Calculated properties

Crystal; Symmetry; Case; Theory; Remark; Formation energy [eV per atom]; observed
Ba4ZrO6; R-3c; -; SevenNet-0 (machine-learned potential); -; -2.8; -
YLuTa2O8; P2; -; DFT-LDA; doubtful: it includes the strain energy of another functional's geometry; -3.7; -
Mg3CdO4; Pm-3m; -; revTPSS; doubtful: it includes the strain energy of another functional's geometry; -2.2; -
Sc2ZnGeO6; R3; -; SevenNet-l3i5 (machine-learned potential); -; -2.5; -
In2Sb2SeTe5; Cm; -; PBE+D3(BJ); -; -0.2; -
Mg2ZnO3; Cmc21; -; GGA-PBE; -; -2.3; -
CuSn4AuBi4; C2; -; GGA-PBE; -; 0.0; -
PtHfSe4; P-3m1; -; DFT-LDA; -; -0.9; -
Hf4CN3; R-3m; -; revPBE; doubtful: it includes the strain energy of another functional's geometry; -1.6; -
Al4Ni3; C2/m; -; GGA-PBE; -; -0.4; -
Ca2SrBaF8; P2/m; -; SevenNet-0+D3(BJ) (machine-learned potential); -; -3.9; -
TiGeSi; P2_1/c; -; GGA-PBE; doubtful: it includes the strain energy of another functional's geometry; -0.4; -
BiSbSe2Te; C2/m; 2D form, 1-layer; PBE+D3(BJ); -; -0.2; -
TaInS2Se2; P2_1/c; -; SevenNet-0 (machine-learned potential); -; -0.5; -
silicon carbide; C2/m; -; DFT-LDA; doubtful: it includes the strain energy of another functional's geometry; 0.2; SiC (phase not stated): formation enthalpy = -15 kcal/mol (298 K)
TaNbN; P4/nmm; -; r2SCAN meta-GGA; doubtful: it includes the strain energy of another functional's geometry; -0.8; -
CdCaY4Se8; F-43m; -; GGA-PBE; -; -1.7; -
Pt7PdGeSi7; P1; -; GGA-PBEsol; -; -0.7; -
Ga3InB2P6; C2; -; GGA-PBEsol; -; -0.2; -
GaAl3In8P12; P1; -; GGA-PBEsol; -; -0.3; -
Nb2SC; Imm2; -; BLYP; doubtful: it includes the strain energy of another functional's geometry; -0.6; -
SnGe; Imm2; -; GGA-PBE; -; 0.1; -
ZnMgGeO4; Imma; -; MACE-MPA-0 (machine-learned potential); -; -2.0; -
Ge3SnSi2N8; Pm; -; rev-vdW-DF2; -; -0.3; -